Calculated properties

Q: What does PBEsol give for the band of the antisymmetric C-H stretch of CH3 bonded to C (mixed with the antisymmetric C-H stretch of CH2 bonded to C and Zn; 3 modes per cell) at the reacting site after the step O-H* + ZnEt2 → O-ZnEt* + C2H6 on a-InGaZnO4 terminated by OH at an areal density of 6.9 nm⁻² (cell area 1.2 nm²) (remark: one small patch, and a learned potential made the glass; the product may have lower forms)?
A: The ⟨d⟩ of the stretching bonds is 1.105 Å.

Task: estimate the r²SCAN+rVV10 result for the band of the antisymmetric Ga-Cl stretch of Cl bonded to Ga (one mode per cell) at the reacting site after the step GaCl3(g) → GaCl2* + Cl* (at two bonded surface atoms (bare Si and bare Si)) on Si(110) covered with hydrogen except at the reacting site (cell area 1.3 nm²) (remark: the product may have lower forms).
Answer: ⟨d⟩ of the stretching bonds 2.145 Å and Cartesian harmonic force constant k coupling the two atoms along their bond 12.9 eV/Å²

Task: estimate the r²SCAN+rVV10 result for the band of the O-H stretch of weakly hydrogen-bonded OH bonded to Si (the lower in wavenumber of 2 such; one mode per cell) at the reacting site before the step O-SiMe3* + AlMe3 → O-AlMe2* + SiMe4 (earlier: SiMe3(NMe2) binds at O-H and loses NMe2 as HNMe2) on α-cristobalite SiO2(101) surface with 4.9 single silanol groups per nm² (cell area 1.6 nm²).
Answer: ⟨d⟩ of the stretching bonds 0.968 Å, Cartesian harmonic force constant k coupling the two atoms along their bond 47.1 eV/Å² and d(H···O) 2.34 Å

Task: estimate the r²SCAN+rVV10 result for the band of the antisymmetric C-H stretch of CH3 bonded to N (the highest in wavenumber of 3 such; one mode per cell) at the reacting site after the step Hf(NMe2)4 → Hf(NMe2)3* + NMe2* on adsorbate-free Ir(111) (cell area 1.0 nm²) (remark: the product may have lower forms).
Answer: ⟨d⟩ of the stretching bonds 1.089 Å and Cartesian harmonic force constant k coupling the two atoms along their bond 30.4 eV/Å²